Within r2SCAN+U+rVV10, cobalt dibromide (I$\bar{4}$2d, no. 122) is found to have a magnetic moment of 0.00 Bohr magnetons per atom.

Within HSE06 hybrid DFT, FeSeS (P2$_{1}$/c, no. 14) is found to have a theoretical energy gap of 1.87 eV.

Within r2SCAN meta-GGA, Ta$_{2}$RuB$_{2}$ (P4/mbm, no. 127) is found to have an E$_{form}$ of -0.73 eV/atom.

Li$_{7}$Ge$_{2}$O$_{6}$F$_{3}$ (P$\bar{3}$1m, no. 162) was studied in r2SCANh, where its V/N equals 8.2 Å^3/atom.

PuIn3 (Pm-3m) was studied in r2SCAN meta-GGA, where its E$_{form}$ equals -0.43 eV/atom.

Within r2SCAN+U, Ni$_{4}$TeO$_{8}$ (P$\bar{1}$, no. 2) is found to have a density ρ of 5.60 g/cc and a formation energy ΔE$_{cp}$ relative to the most competing phases of 96 meV per atom.

rhombohedral NiVCl₆ (R3) was studied in PBE+U+D3, of the electrons alone, at long wavelengths, where its refr. index equals 2.143 and its birefringence magnitude equals 0.267.

Experimentally, AgSbTe2 (Fm-3m) has a band gap of 0.01 eV (very narrow gap, indirect). D4-ordered silver antimony ditelluride was studied in DFT (PBE), where its theoretical energy gap equals 0.00 eV.